Computed values

Calculations on Nb5Ir4Pd (space group P4/mmm) with mBEEF yield a density of states N(E) averaged over approximately E$_F$ ± 0.2 eV of 0.793 states/eV per atom.

Calculations on neutral V$_{\mathrm{N}}$ (4-fold site) in ordered Sc$_{0.5}$Al$_{0.5}$N (space group Pmc2$_1$) (32-atom supercell) with DFT-PBEsol (remark: doubtful: the moment doesn't fit the electron count, so bands are partly filled on this k-mesh) yield a net spin magnetic moment per cell of 0.778 μ_B and a largest local spin magnetic moment μ$_{spin}$ of 0.081 μ_B.